Formula; Case; Method; Remark; C_Q (e²qQ/h) of ¹⁷O [MHz]; Quadrupolar asymmetry
amorphous InGaZnO₄ cooled from the melt at 270 K/ps; O atom (bonded to 1 In, 1 Ga and 2 Zn at 1.89 to 2.31 Å), defect-free quenched configuration #7; r2SCAN; "such values missed their lab check; a learned potential made the glass"; -1.60; 0.27